With PET-MAD-S 1.6 (machine-learned potential), we obtain for Y3Cu4Ga4 [Immm] an elastic Debye temperature of 335.4 K.

Calculations on BSi₂P [#122] with GGA-PBEsol yield an elastic Debye temperature of 793.9 K.

Calculations on ScIrGa₂ [#11] with GGA-PBEsol yield an elastic Debye temperature of 252.5 K.

Calculations on Mo₂RhCo [#47] with r2SCAN meta-GGA yield an elastic Debye temperature of 486.1 K.

With PET-OMat-S (machine-learned potential), we obtain for FeCoB₂ [#14] an elastic Debye temperature of 752.0 K.

Calculations on ordered In₀.₆Ga₀.₄P [#5] with PET-OMat-S+D3(BJ) (machine-learned potential) yield an elastic Debye temperature of 331.7 K.

With GGA-PBEsol, we obtain for CrMnRuAs [#216] (remark: doubtful) an elastic Debye temperature of 417.1 K.

Calculations on ScAuGa [Pnma] with PET-MAD-S 1.6 (machine-learned potential) yield an elastic Debye temperature of 249.6 K.

With GGA-PBEsol, we obtain for TaNbMoP3 [Cm] an elastic Debye temperature of 531.6 K.

With HSE06 hybrid DFT, we obtain for Nb4Fe2NiPtSn4 [I-4] an elastic Debye temperature of 367.8 K.

Calculations on TiRuTaVO₈ [#44] with MACE-MPA-0 (machine-learned potential) yield an elastic Debye temperature of 504.5 K.

With Stillinger-Weber (force field), we obtain for Zn₅HgSe₄Te₂ [#157] an elastic Debye temperature of 252.6 K.